At the PBEsol level, Rb2TiBr4Cl2 [#139] shows a calculated VBM–CBM gap of 1.37 eV.
According to r2SCAN, YCo2Ag [P4/mmm] (remark: doubtful: it relaxed to a cell whose proportions differ from the given one's by over 8%) has a density of states within about 0.2 eV of the Fermi energy of 0.683 states/eV per atom, a ⟨vF⟩ of 3.674 10⁵ m/s, a spin polarization around the Fermi energy of -43.71 % and a maximum site-projected spin moment of 1.554 Bohr magnetons.
At the HSE06 level, PtPdCuSn [I-4m2] shows a density of states within about 0.2 eV of the Fermi energy of 0.266 states/eV per atom and a ⟨vF⟩ of 10.04 10⁵ m/s.
According to HSE06, Sr5Sb2OTe [P4/mmm] has a CBM effective mass of 0.25 m₀.
According to HSE06, Ag3PSe4 [P-43m] has a longitudinal acoustic velocity (polycrystalline average) of 3.319 km s⁻¹, a vt (polycrystal) of 1.440 km s⁻¹ and a Debye temperature from elastic constants of 164.2 K.
According to PBEsol+D3(BJ)+SOC, CaCdSi [#216] (in the CaMgSi lattice) has a calculated VBM–CBM gap of 0.58 eV.
At the PBEsol level, Ta2TiRh9 [#164] shows a formation energy from the elements of -0.64 eV per atom.
At the optB86b-vdW level, L12 TiPd3 [Pm-3m] shows a wavenumber of the lowest-lying optical phonon at the Brillouin zone centre (negative if imaginary) of 139.3 1/cm.
According to HSE12s, KRbI2O6 [Pm] has a mean atomic volume of 18.3 Å³/atom.
At the PBEsol level, ordered In0.5Ga1.5CuO3 [#12] shows a mean atomic volume of 11.6 Å³/atom.
At the r²SCANh level, FrTl2NbS4 [#121] (uniaxial [110] strain of -0.8%) shows a calculated smallest valence-to-conduction band gap at the same k-point of 3.417 eV.
At the PBEsol level, RuCu2 [#139] shows a density of states within about 0.2 eV of the Fermi energy of 0.802 states/eV per atom, a ⟨vF⟩ of 4.219 10⁵ m/s, a direction-averaged Drude plasma frequency of 6.533 eV, a Drude plasma frequency for light polarized in the basal plane of 7.491 eV, a c-axis Drude plasma frequency of 3.977 eV and an orientationally averaged ρλ figure of merit of 6.305 10⁻¹⁶ Ω m².
According to MACE-MPA-0 (machine-learned potential), ordered GdCoSi0.5Ge2.5 [#38] has a mean atomic volume of 17.6 Å³/atom.
At the EAM (force field) level, Ni2AgAu [P2/m] shows a wavenumber of the lowest-lying optical phonon at the Brillouin zone centre (negative if imaginary) of 45.87 1/cm.
According to r2SCAN, RuPd2PtGe2 [#115] has a mean atomic volume of 15.8 Å³/atom.
According to TASK, ScSn2TaO6 [#38] has a hole effective mass mh* harmonically averaged over directions of 0.652 m₀.
At the PBEsol level, Y4RuAg3 [#123] shows a mean atomic volume of 21.9 Å³/atom.
At the PBEsol level, KAg2PTe4 [#121] (remark: without LO-TO splitting) shows a highest phonon wavenumber at q = 0 (without LO–TO splitting) of 330 1/cm.
At the SevenNet-l3i5 (machine-learned potential) level, LaCuSnS3 [#11] (remark: doubtful: it relaxed to a cell whose proportions differ from the given one's by over 8%; without LO-TO splitting) shows a highest phonon wavenumber at q = 0 (without LO–TO splitting) of 281 1/cm.
According to r2SCAN, Pd5Ge [#12] (in the Ni5Ge lattice) has a density of states within about 0.2 eV of the Fermi energy of 0.521 states/eV per atom.
At the r²SCAN+D3(BJ)-ATM level, Sc2Al3AgSe8 [#44] shows a hole effective mass mh* harmonically averaged over directions of 0.443 m₀.
At the Stillinger-Weber (force field) level, Hg6S2Te3Se [P1] shows a mean atomic volume of 29.6 Å³/atom.
At the r2SCAN level, Ce2O2S [#164] shows a mean atomic volume of 18.7 Å³/atom.
According to r²SCAN+rVV10, ordered Mn2Ga0.5Al0.5 [#65] (-3.6% (001) biaxial strain, out-of-plane dimension fixed) has a density of states within about 0.2 eV of the Fermi energy of 0.882 states/eV per atom, an energy difference ΔE with respect to the unstrained lattice of 56.59 meV/atom and an average in-plane stress (tensile positive) of -24.83 GPa.
According to rVV10, Pb2ZnO2I2 [#12] (in the Pb2CdO2I2 lattice) has a wavenumber of the lowest-lying optical phonon at the Brillouin zone centre (negative if imaginary) of 39.01 1/cm.
At the PET-OMat-S (machine-learned potential) level, lithium stannate [#65] (uniaxial [100] strain of +2.4%) (remark: without LO-TO splitting) shows a highest phonon wavenumber at q = 0 (without LO–TO splitting) of 599 1/cm.
According to LDA, ZrPdAg [#129] has a density of states within about 0.2 eV of the Fermi energy of 0.643 states/eV per atom.
At the LDA level, BaSrAuP [#216] shows a bulk modulus of 52 GPa.
According to r2SCAN, InPbSb [#186] has a wavenumber of the lowest-lying optical phonon at the Brillouin zone centre (negative if imaginary) of 30.57 1/cm.
According to GW (G₀W₀@r²SCAN), Rb2YSbTe4 [#10] (in the K2YSbTe4 lattice) has a calculated VBM–CBM gap of 1.96 eV.
According to BEEF-vdW, ordered MgSn0.5Si0.5As2 [#82] has a CBM effective mass of 0.09 m₀.
At the TASK level, Na6OTe2 [#164] shows a hole effective mass mh* harmonically averaged over directions of 1.011 m₀.